## hafnium titanium silicide (HfTiSi4) (Amm2, no. 38), (010) face, 7.2 Å film
DFT-PBEsol results
surface energy: 2.2 J/m2

## SC16 AlAs, (001) face, 13.9 Å film
DFT-PBEsol results
surface energy: 0.6 J/m2

## Ga3Al2P3As2 (Imm2), (100) surface, 3.9 Å film
DFT-PBEsol results
surface energy: 0.7 J/m2

## rutile HfO2, (001) face, 19.4 Å film
vdW-DF-C09 results
remark: doubtful: it includes the strain energy of another functional's geometry
surface energy: 2.2 J/m2

## magnesium cadmium sulfide (Mg4CdS5) (I-4m2, no. 119), (100) face, 8.1 Å film
PET-OMAD-S (machine-learned potential) results
surface energy: 0.6 J/m2

## tungsten molybdenum silicide (W2MoSi6) (Fmmm, no. 69), (100) face, 4.5 Å film
DFT-PBEsol results
surface energy: 2.5 J/m2

## CuPt-ordered InGaP2 (R3m), (11-20) surface, 6.0 Å film
MACE-MPA-0 (machine-learned potential) results
surface energy: 0.6 J/m2

## PtPdSi2 (Pmn21), (100) surface, 7.1 Å film
DFT-PBEsol results
remark: doubtful: it includes the strain energy of another functional's geometry
surface energy: 1.6 J/m2